{"compound": "Cd4Hg2Se3Te3", "space_group": "P3m1", "system": "neutral Te-on-Se antisite defect (site 1 of 3), 36 atoms/cell", "method": "HSE06", "calculated widest band gap in the vicinity of the Fermi level [eV]": 0.427, "calculated energy gap between occupied and unoccupied states [eV]": 0.427}
{"compound": "aluminum sulfide", "space_group": "R-3", "system": "Si at the Al position (site 2 of 3), 1-in-16 replacement", "method": "r2SCAN", "calculated widest band gap in the vicinity of the Fermi level [eV]": 1.700, "calculated energy gap between occupied and unoccupied states [eV]": 0.204, "measured": "undoped Al2S3 (wurtzite): band gap 4.1 eV (298 K)"}
{"compound": "copper(II) tetracyanoborate", "system": "2D sheet", "method": "HISS", "calculated widest band gap in the vicinity of the Fermi level [eV]": 5.805, "calculated energy gap between occupied and unoccupied states [eV]": 5.805, "largest single-site spin moment (m_max) [Bohr magnetons]": 0.834}
{"compound": "Cs4AuCuAs2", "space_group": "C2/m", "system": "neutral Cu-on-Au antisite, 32-atom cell", "method": "CAM-B3LYP", "calculated widest band gap in the vicinity of the Fermi level [eV]": 4.225, "calculated energy gap between occupied and unoccupied states [eV]": 4.225}